First-principles data

Task: estimate the r2SCAN+rVV10+SOC result for a (110)-oriented W2IrPt surface (P4/mmm, #123) (film thickness 9.6 Å).
Answer: work function Φ 4.90 eV

Q: What does r2SCAN give for a (010)-oriented MoNiB2 surface (P21/m, #11) (film thickness 6.0 Å)?
A: The work function Φ is 4.99 eV.

Task: estimate the r2SCAN result for the (001) surface of Co8In (I4/mmm) (5.3 Å film).
Answer: work function Φ 4.28 eV

Q: What does r2SCAN give for the (010) surface of La5CoAu2 (Pbam) (12.4 Å film)?
A: The work function Φ is 2.62 eV.

Q: What does vdW-DF-C09 give for the (110) surface of MnAlSi (I4mm) (4.2 Å film)?
A: The work function Φ is 4.29 eV.

Q: What does PBEsol give for the (010) surface of LuB2C (Pbam) (13.5 Å film)?
A: The work function Φ is 3.67 eV.

Q: What does PBEsol give for a (10-10)-oriented UIrSn surface (P-62m, #189) (film thickness 6.3 Å)?
A: The work function Φ is 3.22 eV.

Task: estimate the MS-B86bl result for a (101)-oriented VRh surface (P4/mmm, #123) (film thickness 10.8 Å) (remark: doubtful: the cells may differ in a second way, such as a distortion that only some of them made, so their differences needn't come from the stated change).
Answer: work function Φ 4.33 eV

Task: estimate the HSE06 result for a (100)-oriented CuFeSb surface (P4/nmm, #129) (film thickness 9.6 Å).
Answer: work function Φ 4.29 eV

Q: What does SG4 give for a (010)-oriented Sr2NiGe2 surface (C2/m, #12) (film thickness 8.6 Å)?
A: The work function Φ is 3.00 eV.

Q: What does r2SCAN give for a (10-11)-oriented Co3Ge2 surface (R-3m, #166) (film thickness 8.3 Å) (remark: doubtful)?
A: The work function Φ is 4.64 eV.

Q: What does PBEsol give for a (11-20)-oriented Ba3SrPt3 surface (R-3, #148) (film thickness 9.3 Å)?
A: The work function Φ is 2.47 eV.